Computed values

tin zinc oxide glass (Zn/(Sn+Zn) = 0.26) was studied in r2SCAN+rVV10 (remark: a learned potential made the glass), where its density ρ equals 6.431 g/cm3, its E equals 127 GPa, its avg. CN of cations equals 5.54, its average bond distance equals 2.057 Å and its formation energy per atom (E_form) equals -1.72 eV atom⁻¹.
amorphous Si20Ge5Te41.2Se33.8 was studied in a learned potential, where its density ρ equals 4.152 g/cm3, its number of atoms per unit volume equals 28.24 atoms/nm³ and its ⟨r⟩ equals 2.538.
Within r2SCAN+rVV10, hafnium aluminum zirconium oxynitride glass (Hf0.7Al0.22Zr0.08O1.15N0.493) (remark: a learned potential made the glass) is found to have a density ρ of 8.420 g/cm3, an E of 168 GPa, an avg. CN of cations of 5.79, an average bond distance of 2.081 Å and a formation energy per atom (E_form) of -2.98 eV atom⁻¹.
gallium indium tin oxide glass (In/(Ga+In+Sn) = 0.29, Sn/(Ga+In+Sn) = 0.24) was studied in r2SCAN+rVV10 (remark: a learned potential made the glass), where its density ρ equals 6.184 g/cm3, its E equals 120 GPa, its avg. CN of cations equals 5.29, its average bond distance equals 2.025 Å and its formation energy per atom (E_form) equals -1.87 eV atom⁻¹.
Ti0.83Ta0.17Ox glass was studied in r2SCAN+rVV10 (remark: a learned potential made the glass), where its density ρ equals 4.843 g/cm3, its E equals 109 GPa, its avg. CN of cations equals 5.75, its average bond distance equals 1.951 Å and its formation energy per atom (E_form) equals -3.23 eV atom⁻¹.
amorphous Ge30Ga9Si7Se54 was studied in a learned potential, where its density ρ equals 4.417 g/cm3, its number of atoms per unit volume equals 36.60 atoms/nm³ and its ⟨r⟩ equals 3.023.
amorphous Zn80Al20 oxide was studied in r2SCAN+rVV10 (remark: a learned potential made the glass), where its density ρ equals 4.965 g/cm3, its E equals 94.5 GPa, its avg. CN of cations equals 4.14, its average bond distance equals 1.939 Å and its formation energy per atom (E_form) equals -1.93 eV atom⁻¹.
Within r2SCAN+rVV10, Si0.77Mg0.15Al0.08Ox glass (remark: a learned potential made the glass) is found to have a density ρ of 2.387 g/cm3, an E of 69.5 GPa, an avg. CN of cations of 4.06, an average bond distance of 1.694 Å and a formation energy per atom (E_form) of -2.97 eV atom⁻¹.
Within r2SCAN+rVV10, zinc tin indium oxide glass (Sn/(Zn+Sn+In) = 0.31, In/(Zn+Sn+In) = 0.05) (remark: a learned potential made the glass) is found to have a density ρ of 6.102 g/cm3, an E of 112 GPa, an avg. CN of cations of 4.85, an average bond distance of 2.030 Å and a formation energy per atom (E_form) of -1.66 eV atom⁻¹.
Within r2SCAN+rVV10, silicon magnesium boron oxynitride glass (Si0.72Mg0.23B0.05O0.476N0.846) (remark: a learned potential made the glass) is found to have a density ρ of 2.893 g/cm3, an E of 182 GPa, an avg. CN of cations of 4.13, an average bond distance of 1.809 Å and a formation energy per atom (E_form) of -1.71 eV atom⁻¹.
Within r2SCAN+rVV10, amorphous Al39Hf33Zr28 oxide (remark: a learned potential made the glass) is found to have a density ρ of 6.081 g/cm3, an E of 141 GPa, an avg. CN of cations of 5.70, an average bond distance of 2.018 Å and a formation energy per atom (E_form) of -3.51 eV atom⁻¹.
Within r2SCAN+rVV10, amorphous Zn75In25 oxide (remark: a learned potential made the glass) is found to have a density ρ of 5.979 g/cm3, an E of 98.7 GPa, an avg. CN of cations of 4.45, an average bond distance of 2.035 Å and a formation energy per atom (E_form) of -1.60 eV atom⁻¹.